DFT results

We ran r²SCAN on a Ga atom (bonded to 4 O; 3.08 Å from the defect) at an O vacancy holding one H (charge -1; as H on metal; the missing O was bonded to 1 In, 2 Ga and 1 Zn; nearest metals In at 1.6 Å, Ga at 2.0 Å, Ga at 2.1 Å, Zn at 2.7 Å and Ga at 3.5 Å) in amorphous In-Ga-Zn oxide (In:Ga:Zn = 2:3:1) (remark: such values missed their lab check; a learned potential made the glass; it may ionize in a larger cell; metals trap two of the electrons, and in HSE06 such forms are almost never as stable as charge +1) and found that its ⁷¹Ga C_Q is -13.6 MHz and its asymmetry parameter η of the electric field gradient tensor is 0.61.

We ran r²SCAN on a Ga atom (bonded to 4 O; 3.08 Å from the defect) at interstitial H (charge -1; as H on metal; nearest metals Ga at 1.5 Å, Ga at 2.6 Å, Ga at 2.8 Å, Ga at 3.1 Å and Zn at 3.1 Å) in gallium zinc oxide (amorphous, 2 Ga per 1 Zn) (remark: such values missed their lab check; a learned potential made the glass; usually not the lowest form at this charge; includes a lasting rearrangement of the glass) and found that its ⁷¹Ga C_Q is -12.3 MHz and its asymmetry parameter η of the electric field gradient tensor is 0.53.

When a Ga atom (bonded to 5 O; 2.60 Å from the defect) at interstitial H (charge +1; as a hydroxyl; nearest metals Ga at 2.3 Å, Ga at 2.6 Å, In at 2.8 Å, Zn at 2.9 Å and In at 3.0 Å) in a-InGaZnO4 cooled at a rate of 3 × 10¹² K/s is calculated with HSE06 on r²SCAN geometries (remark: such values missed their lab check; a learned potential made the glass; includes a lasting rearrangement of the glass; the sign means little, as η is near 1), the ⁷¹Ga C_Q is 6.0 MHz.

When a Ga atom (bonded to 4 O; 2.84 Å from the defect) at an O vacancy with two H 4.2 and 7.2 Å away (charge +2; as one H on metal and a hydroxyl; the missing O was bonded to 3 Ga; the metals nearest to the vacant site are Ga at 1.9 Å, Ga at 2.2 Å, Ga at 2.3 Å, Ga at 3.0 Å and Ga at 3.0 Å) in amorphous In-Ga oxide (In:Ga = 1:5) is calculated with LAK on r²SCAN geometries (remark: such values missed their lab check; a learned potential made the glass), the ⁷¹Ga C_Q is -15.2 MHz.

We ran r²SCAN on a Ga atom (bonded to 5 O; 2.88 Å from the defect) at interstitial H (charge +1; as a hydroxyl; nearest metals Zn at 2.3 Å, Ga at 2.3 Å, Zn at 2.8 Å, Ga at 2.9 Å and Ga at 3.0 Å) in a-InGaZnO (In:Ga:Zn = 1:3:2) (remark: such values missed their lab check; a learned potential made the glass; includes a lasting rearrangement of the glass) and found that its ⁷¹Ga C_Q is -12.4 MHz and its asymmetry parameter η of the electric field gradient tensor is 0.69.

We ran HSE06 on r²SCAN geometries on a Ga atom (bonded to 5 O at 1.90 to 2.07 Å) in indium gallium oxide (amorphous, 3 In per 1 Ga) (defect-free, quenched sample 8) (remark: such values missed their lab check; a learned potential made the glass) and found that its ⁷¹Ga C_Q is -13.0 MHz.

We ran LAK on r²SCAN geometries on a Ga atom (bonded to 5 O; to 4 O without the defect; 3.84 Å from the defect) at an O vacancy (charge +2; the missing O was bonded to 1 In, 2 Ga and 1 Zn; nearest metals In at 2.2 Å, Ga at 2.3 Å, Ga at 2.3 Å, Zn at 2.4 Å and Ga at 3.2 Å) in a-InGaZnO (In:Ga:Zn = 1:2:1) (remark: such values missed their lab check; a learned potential made the glass; includes a lasting rearrangement of the glass) and found that its ⁷¹Ga C_Q is -7.3 MHz.

When a Ga atom (bonded to 4 O; to 5 O without the defect; 2.05 Å from the defect) at an O vacancy (charge 0; the missing O was bonded to 3 Ga; nearest metals Ga at 1.6 Å, Ga at 1.8 Å, Ga at 2.1 Å, Ga at 3.1 Å and Ga at 3.3 Å) in glassy Ga2O3 is calculated with HSE06 on r²SCAN geometries (remark: such values missed their lab check; a learned potential made the glass), the ⁷¹Ga C_Q is 20.8 MHz.